When Sr<sub>2</sub>CaAu [Cmcm] is calculated with r2SCAN, the states at Fermi level with spin-orbit coupling is 1.01 per eV per atom.

When MgHf<sub>2</sub>Au<sub>2</sub> [P4/mbm] is calculated with r2SCAN, the states at Fermi level with spin-orbit coupling is 0.52 per eV per atom.

When Ni<sub>6</sub>GaTe<sub>2</sub> [I4mm] is calculated with r2SCAN, the states at Fermi level with spin-orbit coupling is 0.53 per eV per atom.

When HfVSb [I4/mmm] is calculated with r2SCAN, the states at Fermi level with spin-orbit coupling is 0.48 per eV per atom.

When HfZr2B6 [P6/mmm] is calculated with r2SCAN, the states at Fermi level with spin-orbit coupling is 0.08 per eV per atom and the cohesive energy with spin-orbit coupling is 7.10 eV/atom.

When L12 Ni3Pt [Pm-3m] is calculated with r2SCAN, the states at Fermi level with spin-orbit coupling is 1.29 per eV per atom and the cohesive energy with spin-orbit coupling is 4.80 eV/atom.

When CaMgSn<sub>2</sub> [P4/mmm] is calculated with r2SCAN, the states at Fermi level with spin-orbit coupling is 0.39 per eV per atom.

When Mg8In5Sn [I-4] is calculated with r2SCAN, the states at Fermi level with spin-orbit coupling is 0.38 per eV per atom.

We ran r2SCAN on WRh<sub>2</sub>Pt<sub>2</sub> [C2/m] and found that its states at Fermi level with spin-orbit coupling is 1.03 per eV per atom and its cohesive energy with spin-orbit coupling is 5.90 eV/atom.

When Ba<sub>6</sub>Pt<sub>2</sub>AsI<sub>3</sub> [C2/m] is calculated with r²SCAN+rVV10, the states at Fermi level with spin-orbit coupling is 0.60 per eV per atom.

We ran r2SCAN on LaIrZn<sub>11</sub> [C2/m] and found that its states at Fermi level with spin-orbit coupling is 0.30 per eV per atom and its cohesive energy with spin-orbit coupling is 2.30 eV/atom.

We ran r2SCAN on NiPt [Pmmm] and found that its states at Fermi level with spin-orbit coupling is 1.13 per eV per atom and its cohesive energy with spin-orbit coupling is 4.92 eV/atom.

When Ba<sub>8</sub>Rh<sub>2</sub>Ir [C2/m] is calculated with r²SCAN+rVV10, the states at Fermi level with spin-orbit coupling is 0.67 per eV per atom.

When SnBiP<sub>2</sub> [R-3m] is calculated with r2SCAN, the states at Fermi level with spin-orbit coupling is 0.52 per eV per atom.

When SrLa2SbN [P4/mmm] is calculated with r²SCAN+rVV10, the states at Fermi level with spin-orbit coupling is 0.62 per eV per atom.

When Zr<sub>2</sub>Ir<sub>3</sub>Ga<sub>9</sub> [Cmcm] is calculated with r2SCAN, the states at Fermi level with spin-orbit coupling is 0.15 per eV per atom.

When La<sub>2</sub>ScTe<sub>2</sub>S<sub>2</sub> [I4/mmm] is calculated with r²SCAN+rVV10, the states at Fermi level with spin-orbit coupling is 0.56 per eV per atom.

When Pd<sub>8</sub>Pt<sub>2</sub>Te [C2/m] is calculated with r2SCAN, the states at Fermi level with spin-orbit coupling is 0.99 per eV per atom.

When Ta<sub>4</sub>Ga<sub>2</sub>C [Pbam] is calculated with r2SCAN, the states at Fermi level with spin-orbit coupling is 0.40 per eV per atom.

We ran r2SCAN on V5Ru6Pt [Immm] and found that its states at Fermi level with spin-orbit coupling is 0.75 per eV per atom and its cohesive energy with spin-orbit coupling is 5.70 eV/atom.

We ran r2SCAN on Cu2PtSe4 [Imma] and found that its states at Fermi level with spin-orbit coupling is 0.49 per eV per atom.

We ran r2SCAN on PdCu3Au7 [P3m1] and found that its states at Fermi level with spin-orbit coupling is 0.32 per eV per atom.

When Bi<sub>2</sub>PuO<sub>4</sub>Te [P4/mmm] is calculated with r2SCAN, the states at Fermi level with spin-orbit coupling is 0.27 per eV per atom.

When BaPtAuAs<sub>2</sub> [P4/nmm] is calculated with r2SCAN, the states at Fermi level with spin-orbit coupling is 0.29 per eV per atom.